Calculated properties

Within r2SCAN, cubic AlZnAgY in No. 216 is found to have a bare intraband plasma frequency ħω_p of 5.82 eV, an energy of the lowest-lying plasmon of 13.40 eV, an interband absorption onset energy of 0.41 eV, a plasmonic FOM (−Re ε/Im ε) at 633 nm of 0.08, a solar absorptance of an opaque sample of 41 % and a visible transmittance T_vis at a film thickness of 10 nm of 19 %.